At the HSE06 on r2SCAN geometries level, a Ga atom (bonded to 5 O; 3.00 Å from the defect) at interstitial H (charge -1; as a hydroxyl; nearest metals Ga at 2.5 Å, Ga at 2.5 Å, Ga at 2.8 Å, Ga at 3.0 Å and Ga at 3.0 Å) in amorphous Ga2O3 (remark: such values missed their lab check; a learned potential made the glass; metals trap two of the electrons, and in HSE06 such forms are almost never as stable as charge +1; includes a lasting rearrangement of the glass) shows a ⁷¹Ga quadrupolar coupling constant C_Q of 13.3 MHz. At the HSE06 on r2SCAN geometries level, a Ga atom (neighbours O at 1.84, 1.86 and 1.87 Å; H at 1.59 Å; nearest metal Zn at 2.93 Å; 1.59 Å from the defect) at an O vacancy holding one H (charge -1; as H on metal; the missing O was bonded to 2 In, 1 Ga and 1 Zn; nearest metals Ga at 1.8 Å, Zn at 1.9 Å, In at 2.3 Å, In at 3.5 Å and In at 3.6 Å) in amorphous InGaZnO4 generated with a cooling rate of 270 K/ps (remark: such values missed their lab check; a learned potential made the glass; metals trap two of the electrons, and in HSE06 such forms are almost never as stable as charge +1; includes a lasting rearrangement of the glass) shows a ⁷¹Ga quadrupolar coupling constant C_Q of 18.7 MHz and an asymmetry parameter of the nuclear quadrupole interaction of 0.86. At the r²SCAN level, a Ga atom (bonded to 4 O; 2.64 Å from the defect) at an O vacancy holding two H (charge 0; as two H on metals; the missing O was bonded to 2 Ga and 1 Zn; nearest metals Ga at 1.7 Å, Zn at 2.0 Å, Ga at 2.0 Å, Ga at 3.1 Å and In at 3.4 Å) in amorphous In-Ga-Zn oxide (In:Ga:Zn = 1:3:2) (remark: such values missed their lab check; a learned potential made the glass) shows a ⁷¹Ga quadrupolar coupling constant C_Q of 25.5 MHz and an asymmetry parameter of the nuclear quadrupole interaction of 0.13. At the HSE06 on r2SCAN geometries level, a Ga atom (with a share of the trapped electrons; neighbours O at 1.86, 1.88 and 1.93 Å; nearest metal Ga at 2.45 Å; 1.53 Å from the defect) at an O vacancy (charge 0; the missing O was bonded to 3 Ga; nearest metals Ga at 1.5 Å, Ga at 1.9 Å, Ga at 2.5 Å, Ga at 3.1 Å and Ga at 3.5 Å) in amorphous Ga-Zn oxide (Ga:Zn = 5:1) (remark: such values missed their lab check; a learned potential made the glass; the sign means little, as η is near 1) shows a ⁷¹Ga quadrupolar coupling constant C_Q of 17.8 MHz and an asymmetry parameter of the nuclear quadrupole interaction of 0.92. At the r²SCAN level, a Ga atom (neighbours O at 1.89, 1.91, 1.92, 1.94 and 2.20 Å; nearest metal Ga at 3.00 Å; 2.07 Å from the defect) at an O vacancy (charge +2; the missing O was bonded to 1 In and 2 Ga; nearest metals Ga at 2.1 Å, Ga at 2.3 Å, Ga at 2.5 Å, In at 2.9 Å and Ga at 2.9 Å) in amorphous 1:4:1 indium-gallium-zinc oxide (remark: such values missed their lab check; a learned potential made the glass) shows a ⁷¹Ga quadrupolar coupling constant C_Q of 18.5 MHz and an asymmetry parameter of the nuclear quadrupole interaction of 0.80. At the LAK on r2SCAN geometries level, a Ga atom (bonded to 5 O; 2.50 Å from the defect) at interstitial H (charge +1; as a hydroxyl; nearest metals Zn at 2.4 Å, Ga at 2.5 Å, Zn at 2.7 Å, Zn at 2.7 Å and Zn at 2.7 Å) in amorphous In-Ga-Zn oxide (In:Ga:Zn = 1:1:4) (remark: such values missed their lab check; a learned potential made the glass; includes a lasting rearrangement of the glass) shows a ⁷¹Ga quadrupolar coupling constant C_Q of 14.8 MHz. According to HSE06 on r2SCAN geometries, a Ga atom (bonded to 4 O; 3.63 Å from the defect) at interstitial H (charge -1; as H on metal; nearest metals Zn at 1.5 Å, Ga at 2.1 Å, In at 3.3 Å, Zn at 3.4 Å and Ga at 3.5 Å) in amorphous 1:2:1 indium-gallium-zinc oxide (remark: such values missed their lab check; a learned potential made the glass; usually not the lowest form at this charge; includes a lasting rearrangement of the glass) has a ⁷¹Ga quadrupolar coupling constant C_Q of 16.3 MHz.